{"compound": "EtSH adsorbed on TiN(111), with a full layer of O in the places of the next N, and H on one O in three", "system": "adsorbed without dissociation, 1.08/nm²", "method": "r2SCAN+rVV10", "remark": "an idealized termination", "surface deformation energy [eV]": 0.03, "energy cost of distorting the adsorbate from its free geometry to its adsorbed geometry [eV]": 0.00, "interaction energy (E_int) of the distorted fragments, adsorbate and surface [eV]": -0.72, "change in nonlocal dispersion energy on adsorption [eV]": -0.28}
{"compound": "diamond cubic Si", "space_group": "Fd-3m", "system": "C on Si's site next to interstitial H, net spin 1 μB at charge 0 and 0 μB at charge -1", "method": "DD-r2SCAN", "remark": "such values missed their lab check", "vertical optical ionization energy, electron to the conduction band, initial charge state -1 [eV]": 0.16, "E_em for hole capture at q = -1 (vertical, if radiative) [eV]": 0.99}
{"compound": "gas-phase dissociation BHEt → BH + C2H5", "method": "PBE0-D3(BJ)//ωB97X-D3(BJ)", "remark": "not checked against measurements", "BDE(0 K) [eV]": 3.71}
{"compound": "single Ru adatom on the Mo(110) surface alloy with 25 at.% Al in the outermost layer", "method": "r2SCAN+rVV10", "remark": "not checked against measurements; the added element's arrangement is assumed", "surface migration energy by the hopping mechanism, easiest direction [eV]": 0.952}
{"compound": "m-HfO2", "system": "H interstitial (H(i)), most favourable atomic arrangement for each defect charge", "method": "DD-r2SCAN", "remark": "not checked against measurements", "V_rel (q = +1, E_F = VBM) [Å³]": -0.4, "relaxation volume in charge state +1 with the Fermi level at the conduction band minimum [Å³]": 0.8, "dE_f/dε_∥ ((001) biaxial strain, tension positive, charge state +1, E_F = E_VBM) [meV/%]": -34, "formation energy strain slope, uniaxial tension ∥ [100], q = +1, E_F − E_VBM = 0 [meV/%]": 30}
{"compound": "gaseous GaH2Me", "method": "PBE0-D3(BJ)", "molecular dipole [D]": 0.70, "orbital energy of the HOMO [eV]": -8.03, "theoretical ΔE_HOMO-LUMO [eV]": 6.65, "zero point energy [kJ mol⁻¹]": 126.7, "absolute entropy at 298 K (standard state) [J/(mol K)]": 270, "harmonic frequency of the mode with the highest IR intensity [cm⁻¹]": 1959}
{"compound": "clean NiAl(110) surface after uptake of 8.7 N atoms/nm²", "system": "reaction NH3(g) → N(surface) + 3/2 H2(g), surface area of 0.92 nm² per cell", "method": "RPBE//r2SCAN+rVV10", "remark": "r2SCAN+rVV10 missed its lab check; a rebuilt layer, which a real surface needn't reach; r2SCAN+rVV10's magnetism here may be an artefact; this coverage is unstable against its neighbours, or a lower structure was missed", "ΔE_r averaged over coverage from 0 to this value [eV]": 0.97}
{"compound": "Ru(0001) (clean surface)", "system": "reaction [C5H6O2]H* + Hf(NEtMe)4 → [C5H6O2]Hf(NEtMe)3* + HNEtMe (Hf(NEtMe)4 = tetrakis(ethylmethylamido)hafnium) at a full inhibitor layer of acetylacetone (enol) (bound by Hacac → C5H7O2* + ½ H2; 2.5 per nm²), 1.57 nm² slab cell, gas phase at 10 Pa", "method": "transition-state theory on optB88-vdW//r2SCAN+rVV10", "remark": "not checked against measurements; with estimated vibrations", "Arrhenius activation energy of the gaseous product's desorption step, 250 °C [eV]": 0.89, "log10(k_des/s⁻¹) of the gaseous product at 250 °C": 7.6}
{"compound": "bare Ru(0001) surface relative to amorphous TiO2 with 4.1 OH nm⁻²", "system": "initial uptake of tricarbonyl(trimethylenemethane)ruthenium after the inhibitor trimethoxy(propyl)silane (100 Pa; a full layer wherever it stays), p_precursor = 10 Pa", "method": "transition-state theory on r2SCAN+rVV10 (no better than guessing on published processes)", "remark": "this method missed its lab check on sticking probabilities; first steps on ideal surfaces, not a film's selectivity; one patch of a glass that a learned potential made; this approach missed its lab check on selectivity; uptake on Ru(0001) may be too high; uptake on TiO2 may be too high", "orders of magnitude by which uptake on Ru(0001) is faster than on TiO2 at 150 °C": 11.8, "orders of magnitude by which uptake on Ru(0001) is faster than on TiO2 at 250 °C": 9.5, "orders of magnitude by which uptake on Ru(0001) is faster than on TiO2 at 350 °C": 7.9}
{"compound": "amorphous Si3N4 terminated with 4.3 F atoms and 4.3 NH groups per nm²", "system": "etch step (*N)SiF3 + HF(g) + NH3(g) → *NH + NH3(g) + SiF4(g) (HF breaking the last Si-N back bond, with NH3 as the proton's relay; once the site has reacted with 2 HF), Si site with initial Si-F bond lengths of 1.57, 1.58 and 1.58 Å and Si-N of 1.67 Å, cleavage of the 1.67 Å bond, 1.16 nm² surface cell", "method": "r2SCAN+rVV10", "remark": "one patch of a glass that a learned potential made; one site of one small amorphous model; the surface is metastable, as it has a lower form", "theoretical E_gap (thin slab, incl. surface states, before reaction) [eV]": 4.21}
{"compound": "HCHO on the bare iridium (111) surface", "system": "adsorbed without dissociation, 0.98/nm²", "method": "r2SCAN+rVV10", "remark": "at best metastable, as a reacted form is lower in r2SCAN+rVV10", "surface deformation energy [eV]": 0.15, "energy cost of distorting the adsorbate from its free geometry to its adsorbed geometry [eV]": 2.07, "interaction energy (E_int) of the distorted fragments, adsorbate and surface [eV]": -3.39, "change in nonlocal dispersion energy on adsorption [eV]": -0.27, "ΔZPE of adsorption [eV]": 0.10, "highest harmonic wavenumber of the adsorbate [cm⁻¹]": 3085}
{"compound": "gaseous RuF(CO)", "system": "name: carbonylfluororuthenium", "method": "ωB97M-V//ωB97X-D3(BJ)", "remark": "not checked against measurements", "vertical electron affinity [eV]": 1.98, "adiabatic electron affinity [eV]": 2.18, "VDE (anion) [eV]": 2.48}